DFT results

HSE06 gives an O vacancy with added H near the interface of amorphous La2O3 on amorphous SiO2 (1.8 Å into the amorphous La2O3 from interface 1) (remark: one site in one model; a metastable level; the passivant doesn't stay bonded at the defect; a nearby site is lower; a lower state of another sort isn't counted; includes a wider rearrangement of the stack; an unsure charge correction; this method missed its lab check) a (+2/+1) charge transition level above the a-La2O3 VBM of 1.90 eV.